According to PBEsol on r2SCAN geometries, a primary knock-on aluminum atom in aluminum oxide (corundum structure, bonded to 6 O, 190-atom cell at 0 K, kicked about 3° off the line of one of its bonds, towards that neighbour, 3° from pointing at a bonded neighbour, 115° from the c axis, on a line that passes 0.1 Å from the O atom 1.9 Å ahead, one trajectory after a recoil of 39.1 eV) (remark: not checked against measurements) has an excess energy of the relaxed damaged cell over the undamaged cell of 10.62 eV.
According to r2SCAN, a primary knock-on aluminum atom in aluminum nitride (P63mc) (wurtzite structure, bonded to 4 N, 192-atom cell at 0 K, kicked about 3° off the line of one of its bonds, towards that neighbour, 3° from pointing at a bonded neighbour, 108° from the c axis, on a line that passes 0.1 Å from the N atom 1.9 Å ahead, one trajectory after a recoil of 20.6 eV) (remark: not checked against measurements) has an excess energy of the relaxed damaged cell over the undamaged cell of 8.74 eV.
At the RPBE on r2SCAN geometries level, a recoiling O atom in HfO2 (monoclinic baddeleyite structure, axes a < b < c, β = 99°, bonded to 4 Hf, 192-atom cell at 0 K, kicked about 3° off [-100], 43° from pointing at a bonded neighbour, on a line that passes 1.2 Å from the O atom 2.2 Å ahead, one trajectory after a recoil of 20.6 eV) (remark: not checked against measurements) shows an excess energy of the relaxed damaged cell over the undamaged cell of 5.07 eV.
At the RPBE on r2SCAN geometries level, a recoiling N atom in Si3N4 (β-Si3N4 structure, on a threefold axis, bonded to 3 Si, 182-atom cell at 0 K, kicked about 3° off [11-20], 22° from pointing at a bonded neighbour, on a line that passes 0.2 Å from the N atom 4.8 Å ahead, one trajectory after a recoil of 32.6 eV) (remark: not checked against measurements) shows an excess energy of the relaxed damaged cell over the undamaged cell of 8.87 eV.
According to RPBE on r2SCAN geometries, a primary knock-on silicon atom in silicon carbide (P63mc) (4H polytype, on one of the polytype's inequivalent sites, bonded to 4 C, 192-atom cell at 0 K, kicked along [0 1 -1 0.21], 68° from pointing at a bonded neighbour, on a line that passes 1.7 Å from the Si atom 2.6 Å ahead, one trajectory after a recoil of 24.8 eV) (remark: not checked against measurements) has an excess energy of the relaxed damaged cell over the undamaged cell of 13.93 eV.
According to r2SCAN molecular dynamics, a primary knock-on silicon atom in SiGe (F-43m) (bonded to 4 Ge, 144-atom cell at 0 K, kicked about 3° off [110], 38° from pointing at a bonded neighbour, on a line that passes 0.2 Å from the Si atom 3.9 Å ahead) (remark: not checked against measurements) has an E_stored (relaxed defects, E_PKA = 20.6 eV) of 6.88 eV.